Calculated properties

Within r2SCAN, La3SnN [Pm-3m] is found to have a calculated bandgap of 0.00 eV.

Li$_{2}$ZnSn [F$\bar{4}$3m, #216] was studied in r2SCAN, where its calculated bandgap equals 0.00 eV.

Within r2SCAN0, TlCaScF$_{6}$ [F$\bar{4}$3m, #216] is found to have a calculated bandgap of 7.80 eV.